Within DFT-r2SCAN, TiNb$_3$Fe$_8$ (#160) is found to have an average Ti Bader charge of 1.32 e, an average Nb Bader charge of 0.81 e and an average Fe Bader charge of -0.47 e.

Sr2La2MgTi3O12 (P1) was studied in DFT-r2SCAN, where its average Sr Bader charge equals 1.62 e, its average La Bader charge equals 2.16 e, its average Mg Bader charge equals 1.75 e, its average Ti Bader charge equals 2.32 e and its average O Bader charge equals -1.36 e.